Relaxed structures from a DFT study of a Si vacancy near the interface of Al2O3 on Si(001)

They can include metastable forms and reference structures, such as a clean host or a free molecule. Learned potentials proposed many of the starting structures, and made any amorphous part.

A periodic cell (Al54H4O93Si103, charge -1, net moment 1 μB), relaxed in r2SCAN:
254
Lattice="10.8885 0 0 0 10.8885 0 0.0498 0.3116 31.9149" pbc="T T T"
O 4.064 7.081 0.077
Si 8.379 2.572 0.538
Si 0.263 5.291 0.51
Si 5.135 5.911 0.519
Si 6.03 10.417 0.479
Si 2.591 3.184 0.643
Si 7.764 8.747 0.596
Si 10.712 0.424 0.66
Si 3.071 8.244 0.681
Si 6.898 1.313 1.826
Si 1.42 6.945 1.779
Si 6.846 6.954 1.803
Si 9.524 9.667 1.846
Si 1.469 1.533 1.905
Si 9.603 4.141 1.851
Si 4.136 4.316 1.948
Si 4.346 9.652 1.974
Si 5.547 2.814 3.12
Si 8.243 5.566 3.127
Si 0.069 8.29 3.138
Si 2.876 0.134 3.189
Si 8.246 0.104 3.316
Si 0.053 2.825 3.283
Si 2.744 5.633 3.276
Si 5.583 8.239 3.336
Si 6.902 4.183 4.503
Si 9.603 6.924 4.523
Si 1.464 9.642 4.506
Si 4.198 1.501 4.558
Si 9.621 1.46 4.638
Si 1.43 4.21 4.604
Si 4.155 6.919 4.632
Si 6.926 9.605 4.667
Si 0.125 0.085 5.921
Si 5.535 0.116 5.942
Si 2.821 2.835 5.923
Si 8.249 2.849 5.926
Si 5.541 5.522 5.908
Si 0.067 5.572 5.926
Si 2.799 8.299 5.931
Si 8.292 8.245 5.97
Si 1.476 1.449 7.284
Si 6.914 1.469 7.291
Si 4.194 4.175 7.278
Si 9.616 4.195 7.291
Si 1.457 6.915 7.283
Si 6.903 6.877 7.29
Si 4.17 9.631 7.296
Si 9.665 9.62 7.289
Si 8.295 0.095 8.632
Si 0.098 2.809 8.629
Si 5.558 2.832 8.636
Si 2.833 5.534 8.624
Si 5.539 8.248 8.643
Si 0.113 8.266 8.647
Si 2.821 0.087 8.659
Si 8.266 5.539 8.659
Si 4.214 1.451 9.965
Si 9.639 1.452 10.022
Si 1.47 4.166 9.979
Si 6.923 4.172 10.016
Si 4.199 6.857 10.014
Si 9.64 6.914 9.991
Si 1.458 9.601 10.021
Si 6.938 9.606 9.982
Si 5.61 0.126 11.308
Si 2.847 2.787 11.308
Si 0.105 5.541 11.321
Si 2.813 8.205 11.345
Si 8.277 2.822 11.382
Si 5.589 5.516 11.403
Si 8.276 8.236 11.372
Si 0.092 10.953 11.388
Si 4.245 9.597 12.553
Si 1.512 1.428 12.678
Si 4.238 4.07 12.689
Si 9.628 4.236 12.706
Si 1.45 6.838 12.732
Si 6.93 1.466 12.757
Si 6.976 6.867 12.792
Si 9.591 9.601 12.765
Si 0.138 2.853 13.948
Si 2.948 10.915 13.946
Si 2.89 5.429 13.991
Si 5.601 8.361 13.991
Si 0.039 8.187 14.091
Si 5.524 2.735 14.178
Si 8.304 5.486 14.235
Si 8.224 10.973 14.161
Si 4.241 6.91 15.192
Si 1.574 9.521 15.231
Si 9.777 1.444 15.325
Si 1.605 4.014 15.374
Si 4.44 1.039 15.485
Si 6.606 9.871 15.532
Si 6.855 4.115 15.579
Si 9.601 6.941 15.641
Si 0.679 0.409 16.335
Si 2.441 2.018 16.588
O 9.183 2.292 16.591
Si 5.742 5.892 16.62
Si 2.761 8.037 16.551
Si 0.57 5.714 16.715
Si 7.871 8.256 16.99
O 1.639 6.92 17.066
O 6.834 6.993 17.238
Si 7.765 2.722 17.298
H 0.181 0.188 17.726
O 6.877 1.415 17.693
H 4.959 5.39 17.769
O 3.568 8.667 17.777
O 2.236 2.249 18.233
O 0.442 5.028 18.201
O 8.47 8.853 18.359
O 8.1 3.519 18.633
Al 1.063 3.613 19.231
Al 1.61 0.839 19.336
O 1.532 10.007 19.32
Al 6.941 0.984 19.407
Al 3.627 8.374 19.47
O 2.501 4.646 19.597
O 8.709 0.679 19.725
O 0.315 2.054 19.662
O 5.326 7.668 19.66
Al 1.12 6.047 19.76
O 5.431 4.717 19.916
O 7.847 5.722 19.936
Al 8.581 9.728 19.916
O 2.193 7.482 20.02
Al 6.19 6.237 20.078
O 10.643 7.215 20.11
O 6.771 10.206 20.183
Al 7.469 3.867 20.255
Al 0.806 8.786 20.371
O 6.523 2.308 20.477
Al 4.401 0.331 20.571
O 2.782 1.074 20.648
Al 3.885 4.434 20.612
O 0.28 4.669 20.588
Al 9.791 1.692 20.655
Al 9.056 6.719 20.738
O 4.203 9.489 20.741
O 10.132 9.664 20.793
Al 5.936 8.818 20.965
O 8.018 8.215 21.098
O 9.028 3.216 21.242
O 4.084 3.068 21.708
O 6.074 6.657 21.841
O 3.367 5.53 22.026
O 5.149 0.771 22.134
O 10.57 0.99 22.069
Al 2.746 1.964 22.149
O 6.875 4.104 22.138
Al 10.377 4.468 22.143
O 1.329 9.244 22.131
Al 5.799 2.532 22.178
O 9.052 5.768 22.27
O 1.459 3.157 22.451
Al 10.603 10.088 22.51
Al 4.607 6.509 22.776
O 6.168 9.208 22.755
Al 8.14 8.51 22.9
O 7.327 1.724 23.048
Al 8.289 3.169 23.038
Al 2.122 4.695 23.002
Al 6.623 10.991 23.032
Al 7.175 5.638 23.136
O 0.672 5.657 23.057
O 9.938 8.365 23.189
O 3.94 8.009 23.291
O 8.296 10.267 23.307
O 2.119 0.934 23.408
Al 2.382 8.813 23.427
O 10.029 3.227 23.516
Al 0.366 1.851 23.561
Al 10.844 7.036 23.941
O 5.242 2.78 24.046
O 5.431 5.632 24.037
O 7.612 7.215 23.987
Al 4.938 9.21 24.316
O 10.711 10.865 24.263
O 7.905 4.415 24.356
O 2.945 4.17 24.458
O 1.414 7.878 24.584
O 5.712 10.841 24.625
Al 4.703 4.263 24.749
O 3.157 9.783 24.769
Al 9.11 10.518 24.872
Al 2.096 0.481 25.139
Al 5.03 1.455 25.145
O 0.987 2.093 25.367
O 10.221 6.205 25.374
Al 8.845 5.113 25.62
Al 7.371 7.724 25.675
O 5.677 8.314 25.68
O 8.532 9.085 25.749
O 3.402 1.607 25.76
Al 2.269 3.204 25.885
O 8.552 0.648 26.228
Al 1.968 8.475 26.199
O 4.454 4.388 26.526
O 7.699 6.149 26.479
O 1.38 10.246 26.454
O 5.846 2.057 26.606
O 1.816 4.955 26.568
O 9.846 4.274 26.841
O 3.433 7.473 26.785
Al 0.255 5.785 26.925
Al 3.348 5.742 27.093
Al 7.333 1.411 27.196
O 0.77 7.557 27.196
Al 5.151 8.143 27.442
Al 8.203 9.79 27.404
Al 4.69 2.901 27.702
O 7.218 8.333 27.728
O 2.7 2.942 27.772
Al 0.37 10.894 27.759
Al 9.653 3.015 28.009
O 9.909 9.755 28.014
O 7.943 2.688 28.195
Al 7.591 6.632 28.203
O 7.023 10.93 28.237
O 5.627 6.579 28.288
O 10.587 1.549 28.355
O 4.643 9.462 28.398
Al 10.625 8.161 28.507
O 9.411 6.927 28.567
O 0.496 5.267 28.701
O 4.398 1.387 28.8
Al 1.877 4.229 28.924
O 3.287 5.317 28.882
O 1.782 10.962 28.924
Al 2.67 1.572 28.959
O 5.577 3.803 28.971
Al 5.425 10.789 29.126
O 7.941 5.255 29.314
Al 4.979 5.425 29.426
Al 7.258 3.67 29.547
Al 9.793 5.439 29.632
O 9.894 3.544 29.7
O 1.615 2.707 29.92
O 0.579 8.578 29.903
Al 10.823 2.086 30.186
Al 1.421 9.945 30.362
O 5.706 10.936 30.839
O 0.399 0.421 31.013
O 5.558 5.541 31.028
H 8.224 8.688 31.121
O 7.532 3.164 31.158
O 10.292 6.032 31.181
H 3.463 2.893 31.471
O 2.655 9.617 31.475
O 9.79 1.969 31.866
O 1.534 4.568 31.912

A periodic cell (Al54H4O93Si103, charge -1, net moment 1 μB), relaxed in r2SCAN:
254
Lattice="10.8885 0 0 0 10.8885 0 0.0498 0.3116 31.9149" pbc="T T T"
O 1.468 4.229 0.004
O 4.051 7.063 0.084
Si 8.368 2.561 0.536
Si 0.253 5.274 0.518
Si 5.126 5.898 0.532
Si 6.022 10.406 0.488
Si 7.749 8.731 0.605
Si 10.7 0.419 0.665
Si 2.578 3.164 0.659
Si 3.066 8.224 0.71
Si 6.889 1.301 1.831
Si 1.407 6.926 1.794
Si 6.834 6.939 1.818
Si 9.513 9.654 1.847
Si 1.455 1.515 1.921
Si 9.586 4.128 1.857
Si 4.125 4.299 1.955
Si 4.341 9.638 1.992
Si 5.531 2.795 3.13
Si 8.226 5.548 3.14
Si 0.051 8.272 3.148
Si 2.859 0.113 3.204
Si 8.234 0.086 3.322
Si 0.033 2.808 3.293
Si 2.73 5.61 3.289
Si 5.572 8.221 3.355
Si 6.883 4.163 4.517
Si 9.585 6.905 4.536
Si 1.444 9.621 4.52
Si 4.178 1.483 4.571
Si 1.412 4.19 4.616
Si 4.139 6.899 4.646
Si 9.604 1.441 4.651
Si 6.916 9.586 4.681
Si 0.103 0.063 5.938
Si 5.516 0.094 5.949
Si 2.798 2.813 5.941
Si 8.226 2.825 5.939
Si 0.047 5.549 5.939
Si 5.521 5.499 5.925
Si 2.777 8.275 5.944
Si 8.274 8.222 5.99
Si 1.452 1.425 7.305
Si 6.889 1.442 7.302
Si 4.17 4.153 7.297
Si 9.594 4.171 7.303
Si 1.435 6.89 7.297
Si 6.882 6.852 7.311
Si 4.152 9.61 7.301
Si 9.646 9.595 7.311
Si 0.066 2.782 8.649
Si 5.529 2.798 8.649
Si 2.807 5.514 8.645
Si 8.263 10.955 8.648
Si 8.243 5.506 8.679
Si 0.095 8.237 8.668
Si 5.512 8.227 8.656
Si 2.804 10.948 8.67
Si 4.187 1.422 9.988
Si 9.6 1.421 10.041
Si 1.441 4.142 9.994
Si 6.894 4.13 10.028
Si 4.173 6.845 10.034
Si 9.616 6.885 10.011
Si 1.449 9.574 10.036
Si 6.906 9.581 10.003
Si 2.81 2.758 11.323
Si 0.078 5.51 11.345
Si 5.577 10.983 11.339
Si 8.222 2.769 11.417
Si 5.563 5.487 11.395
Si 2.799 8.194 11.387
Si 8.249 8.209 11.387
Si 0.069 10.919 11.384
Si 4.226 9.588 12.621
Si 1.474 1.387 12.686
Si 4.217 4.048 12.68
Si 9.589 4.188 12.712
Si 6.881 1.412 12.822
Si 1.423 6.814 12.756
Si 6.943 6.826 12.79
Si 9.575 9.579 12.767
Si 0.084 2.801 13.96
Si 2.873 5.396 13.993
Si 5.617 8.324 14.014
Si 2.911 10.931 13.994
Si 10.888 8.159 14.109
Si 5.434 2.698 14.199
Si 8.277 5.449 14.235
Si 8.206 10.897 14.198
Si 4.224 6.887 15.189
Si 1.531 9.505 15.241
Si 9.728 1.398 15.367
Si 1.536 4.007 15.36
Si 4.289 1.114 15.58
Si 6.802 4.087 15.555
Si 6.696 9.715 15.589
Si 9.587 6.874 15.668
Si 0.645 0.387 16.38
Si 2.728 8.008 16.533
Si 2.335 2.066 16.553
O 9.135 2.257 16.638
Si 5.722 5.866 16.617
Si 0.546 5.681 16.685
Si 7.901 8.15 16.963
O 1.616 6.886 17.092
Si 7.706 2.732 17.289
O 6.828 6.912 17.346
O 6.846 1.423 17.749
H 4.912 5.36 17.748
O 3.531 8.664 17.745
H 0.232 11.034 17.817
O 2.179 2.252 18.246
O 0.431 4.972 18.177
O 8.481 8.827 18.352
O 8.024 3.536 18.636
Al 1.06 3.547 19.221
Al 1.716 0.797 19.337
Al 6.918 1.038 19.437
O 1.821 9.932 19.412
O 5.291 7.819 19.54
Al 3.506 8.489 19.454
O 2.485 4.612 19.6
Al 1.092 6.014 19.666
O 0.349 1.942 19.776
Al 6.165 6.364 19.848
Al 8.862 9.649 19.837
O 8.571 0.532 19.938
O 5.455 4.799 19.896
O 7.821 5.818 19.881
O 2.181 7.416 19.995
O 10.626 7.244 20.077
O 6.025 10.517 20.091
Al 7.363 3.931 20.226
Al 0.923 8.728 20.407
O 6.413 2.341 20.478
O 0.246 4.658 20.538
O 3.02 1.081 20.567
Al 3.899 4.5 20.579
Al 9.764 1.65 20.726
Al 9.022 6.798 20.672
O 10.351 9.75 20.738
Al 4.468 10.996 20.87
O 8.037 8.444 21.018
Al 5.865 8.78 20.979
O 4.051 9.312 20.997
O 8.971 3.198 21.186
O 4.128 3.177 21.72
O 6.059 6.86 21.697
O 3.389 5.618 21.975
Al 2.877 1.983 22.105
O 6.879 4.177 22.102
Al 10.354 4.599 22.082
O 10.487 0.998 22.205
Al 5.795 2.599 22.214
O 9.015 5.854 22.202
O 1.389 9.178 22.16
O 5.06 0.855 22.339
O 1.56 3.193 22.371
Al 10.72 10.082 22.558
Al 4.655 6.568 22.706
O 6.224 9.324 22.725
Al 2.154 4.759 22.94
Al 8.129 8.622 22.888
O 7.334 1.786 23.02
Al 8.316 3.221 22.974
O 0.687 5.724 22.985
Al 7.221 5.693 23.105
O 9.937 8.382 23.114
Al 6.658 11.062 23.157
O 2.094 0.97 23.299
Al 0.472 2.056 23.43
O 10.076 3.362 23.404
O 4.015 7.994 23.41
O 8.334 10.334 23.416
Al 2.448 8.776 23.453
O 5.487 5.651 23.932
Al 10.867 7.08 23.927
O 7.605 7.289 23.944
O 5.27 2.833 24.076
O 7.951 4.461 24.303
O 10.89 10.656 24.345
O 2.958 4.241 24.417
Al 4.937 9.255 24.389
O 1.44 7.877 24.604
Al 4.719 4.334 24.724
O 3.155 9.843 24.725
O 5.737 10.87 24.714
Al 9.24 10.485 24.935
Al 1.955 0.46 25.04
Al 4.969 1.485 25.143
O 0.943 2.167 25.239
O 10.239 6.214 25.34
Al 8.864 5.124 25.607
O 3.316 1.618 25.664
Al 7.396 7.745 25.667
O 5.706 8.338 25.707
Al 2.268 3.215 25.827
O 8.59 9.066 25.789
O 8.599 0.657 26.224
Al 1.96 8.481 26.236
O 4.474 4.429 26.499
O 1.825 4.961 26.547
O 7.713 6.164 26.455
O 1.412 10.251 26.5
O 5.814 2.055 26.601
O 9.856 4.27 26.814
O 3.441 7.494 26.79
Al 0.263 5.783 26.913
Al 3.353 5.758 27.086
Al 7.327 1.405 27.154
O 0.763 7.551 27.201
Al 8.22 9.784 27.437
Al 5.177 8.155 27.469
O 2.72 2.943 27.738
Al 4.697 2.929 27.704
O 7.23 8.334 27.752
Al 0.402 10.872 27.816
Al 9.659 3.001 27.986
O 9.92 9.753 28.047
O 7.943 2.688 28.153
Al 7.6 6.627 28.198
O 7.029 10.937 28.217
O 10.613 1.547 28.34
O 5.637 6.579 28.287
O 4.653 9.476 28.406
Al 10.632 8.15 28.527
O 9.418 6.918 28.562
O 0.499 5.257 28.681
O 4.412 1.406 28.799
Al 1.886 4.228 28.903
O 3.295 5.317 28.867
Al 2.686 1.581 28.953
O 5.589 3.818 28.962
O 1.814 10.965 28.96
Al 5.435 10.805 29.133
O 7.949 5.244 29.294
Al 4.986 5.432 29.433
Al 7.271 3.658 29.531
Al 9.798 5.424 29.627
O 9.89 3.533 29.676
O 1.62 2.717 29.894
O 0.615 8.582 29.895
Al 10.83 2.09 30.189
Al 1.438 9.948 30.394
O 5.712 10.938 30.842
O 0.399 0.423 31.013
O 5.559 5.543 31.032
O 7.536 3.148 31.14
H 8.203 8.67 31.128
O 10.303 6.017 31.17
H 3.44 2.865 31.483
O 2.657 9.61 31.511
O 9.788 1.969 31.858

A periodic cell (Al54H4O93Si103), relaxed in r2SCAN:
254
Lattice="10.8885 0 0 0 10.8885 0 0.0498 0.3116 31.9149" pbc="T T T"
O 4.082 7.073 0.062
Si 8.382 2.559 0.543
Si 0.281 5.287 0.492
Si 5.15 5.905 0.519
Si 6.037 10.416 0.477
Si 2.605 3.191 0.622
Si 7.771 8.746 0.589
Si 10.715 0.406 0.671
Si 3.088 8.237 0.667
Si 6.902 1.306 1.83
Si 9.623 4.133 1.837
Si 1.433 6.941 1.765
Si 6.861 6.95 1.796
Si 1.481 1.535 1.887
Si 4.142 4.314 1.943
Si 9.527 9.655 1.851
Si 4.354 9.648 1.966
Si 5.553 2.812 3.116
Si 8.261 5.561 3.115
Si 0.081 8.281 3.132
Si 2.885 0.135 3.177
Si 8.253 0.099 3.317
Si 0.067 2.821 3.275
Si 2.752 5.632 3.269
Si 5.593 8.235 3.329
Si 6.914 4.182 4.492
Si 9.614 6.918 4.516
Si 1.474 9.641 4.495
Si 4.205 1.498 4.552
Si 9.632 1.458 4.631
Si 1.44 4.208 4.596
Si 4.165 6.918 4.624
Si 6.933 9.6 4.663
Si 0.136 0.083 5.913
Si 5.544 0.115 5.935
Si 2.831 2.834 5.915
Si 8.259 2.848 5.917
Si 5.553 5.52 5.898
Si 0.078 5.569 5.919
Si 2.809 8.3 5.921
Si 8.303 8.242 5.962
Si 1.486 1.449 7.276
Si 6.922 1.468 7.283
Si 4.204 4.174 7.269
Si 9.626 4.194 7.282
Si 1.467 6.915 7.273
Si 6.913 6.876 7.281
Si 4.18 9.632 7.288
Si 9.674 9.618 7.281
Si 2.832 0.089 8.65
Si 8.304 0.094 8.623
Si 0.108 2.81 8.62
Si 5.566 2.832 8.628
Si 2.843 5.536 8.615
Si 8.277 5.538 8.649
Si 5.55 8.249 8.632
Si 0.123 8.265 8.638
Si 4.222 1.452 9.959
Si 9.648 1.454 10.009
Si 1.48 4.169 9.97
Si 6.934 4.172 10.004
Si 4.21 6.86 10.003
Si 9.65 6.912 9.982
Si 1.469 9.604 10.009
Si 6.947 9.606 9.974
Si 5.62 0.129 11.3
Si 2.853 2.79 11.302
Si 0.116 5.543 11.316
Si 2.826 8.211 11.332
Si 8.288 2.824 11.371
Si 5.602 5.519 11.388
Si 8.286 8.234 11.361
Si 0.103 10.958 11.373
Si 4.254 9.603 12.546
Si 1.512 1.436 12.671
Si 6.943 1.47 12.749
Si 4.252 4.075 12.674
Si 9.635 4.237 12.7
Si 1.464 6.846 12.719
Si 9.603 9.605 12.743
Si 6.987 6.863 12.782
Si 2.952 10.926 13.934
Si 0.135 2.855 13.953
Si 2.908 5.439 13.974
Si 5.615 8.363 13.976
Si 0.051 8.199 14.072
Si 8.24 10.97 14.146
Si 5.535 2.742 14.166
Si 8.313 5.484 14.232
Si 4.258 6.916 15.182
Si 1.58 9.535 15.222
Si 9.773 1.44 15.334
Si 1.619 4.029 15.352
Si 4.442 1.055 15.465
Si 6.634 9.86 15.514
Si 6.854 4.115 15.585
Si 9.615 6.953 15.616
Si 0.705 0.434 16.327
Si 2.778 8.054 16.526
Si 2.457 2.046 16.572
O 9.144 2.242 16.615
Si 5.758 5.906 16.617
Si 0.589 5.741 16.669
Si 7.897 8.26 16.97
O 1.66 6.939 17.061
O 6.862 6.996 17.237
Si 7.726 2.694 17.303
H 0.247 0.238 17.747
O 6.829 1.388 17.73
H 4.977 5.421 17.778
O 3.575 8.686 17.767
O 2.246 2.262 18.231
O 0.447 5.058 18.157
O 8.495 8.86 18.345
O 8.077 3.43 18.677
Al 0.986 3.666 19.228
Al 1.577 0.874 19.273
Al 7.052 1.004 19.429
Al 3.652 8.301 19.43
O 1.576 10.046 19.369
O 5.359 7.66 19.636
O 0.312 2.087 19.686
O 2.427 4.658 19.664
Al 1.075 6.083 19.719
O 8.764 0.661 19.754
O 5.393 4.71 19.927
O 7.843 5.683 19.935
Al 8.607 9.706 19.902
O 2.189 7.487 20.006
Al 6.192 6.21 20.067
O 10.631 7.273 20.083
O 6.743 10.234 20.114
Al 7.449 3.83 20.281
Al 0.821 8.807 20.374
O 6.441 2.255 20.482
O 0.107 4.759 20.504
Al 3.849 4.463 20.632
O 2.72 1.13 20.679
Al 9.814 1.69 20.695
Al 9.086 6.653 20.723
O 4.207 9.411 20.73
O 10.151 9.675 20.812
Al 6.019 8.803 20.926
O 8.021 8.221 21.078
Al 4.053 11.035 21.076
O 9.013 3.18 21.272
O 4.038 3.084 21.73
O 6.097 6.667 21.828
O 3.39 5.589 22.032
O 10.579 0.993 22.111
Al 2.563 2.167 22.121
O 6.859 4.09 22.126
O 5.13 0.752 22.232
Al 5.765 2.538 22.201
Al 10.456 4.442 22.158
O 1.368 9.281 22.154
O 1.359 3.405 22.293
O 9.051 5.744 22.281
Al 10.606 10.085 22.523
O 6.172 9.23 22.727
Al 4.649 6.53 22.789
Al 8.157 8.498 22.894
O 7.323 1.721 23.031
Al 8.294 3.168 23.04
Al 2.129 4.816 23.02
O 0.671 5.75 23.05
Al 7.2 5.631 23.127
Al 6.661 10.986 23.073
O 9.954 8.379 23.202
O 3.95 8.004 23.332
O 8.316 10.257 23.313
O 2.049 1.126 23.413
Al 2.389 8.797 23.465
O 10.032 3.205 23.56
Al 0.253 1.769 23.703
O 5.253 2.78 24.049
O 5.442 5.615 24.034
Al 10.835 7.063 23.991
O 7.607 7.22 23.983
O 7.907 4.408 24.346
Al 4.947 9.235 24.323
O 10.693 10.869 24.297
O 2.923 4.131 24.419
O 1.415 7.911 24.639
O 3.202 9.926 24.609
Al 4.682 4.258 24.746
O 5.77 10.842 24.664
Al 9.09 10.496 24.901
Al 2.138 0.51 25.137
Al 5.052 1.459 25.159
O 10.207 6.198 25.391
O 0.97 2.066 25.453
Al 8.833 5.096 25.63
Al 7.35 7.708 25.683
O 5.655 8.308 25.682
O 3.418 1.634 25.768
O 8.514 9.067 25.76
Al 2.255 3.221 25.916
O 8.546 0.651 26.224
Al 1.909 8.423 26.296
O 1.425 10.218 26.442
O 4.408 4.373 26.517
O 1.801 4.978 26.512
O 7.678 6.129 26.475
O 5.85 2.066 26.616
O 9.833 4.253 26.845
O 3.405 7.468 26.805
Al 0.236 5.744 26.948
Al 3.316 5.729 27.121
Al 7.328 1.398 27.209
O 0.725 7.519 27.243
Al 8.189 9.763 27.425
Al 5.14 8.13 27.453
Al 4.665 2.886 27.707
O 7.202 8.305 27.728
Al 0.38 10.876 27.749
O 2.67 2.955 27.804
Al 9.651 2.991 28.022
O 9.909 9.735 27.998
O 7.94 2.666 28.211
Al 7.571 6.6 28.207
O 7.012 10.907 28.232
O 5.602 6.555 28.28
O 10.579 1.52 28.36
O 4.631 9.453 28.395
Al 10.587 8.141 28.55
O 9.386 6.898 28.576
O 0.494 5.226 28.707
O 4.379 1.369 28.786
O 3.265 5.309 28.907
O 1.776 10.935 28.919
Al 2.652 1.553 28.968
O 5.556 3.79 28.97
Al 1.867 4.21 29.05
Al 5.411 10.777 29.133
O 7.926 5.222 29.309
Al 4.966 5.412 29.439
Al 7.233 3.645 29.558
Al 9.775 5.406 29.643
O 9.896 3.519 29.708
O 0.561 8.563 29.924
O 1.603 2.655 29.961
Al 10.802 2.046 30.202
Al 1.416 9.928 30.371
O 5.708 10.942 30.835
O 0.389 0.39 31.018
O 5.573 5.528 31.026
H 8.235 8.691 31.113
O 7.532 3.146 31.162
O 10.295 6.025 31.17
O 2.679 9.601 31.448
H 3.494 2.911 31.454
O 1.562 4.579 31.847
O 9.785 1.944 31.866
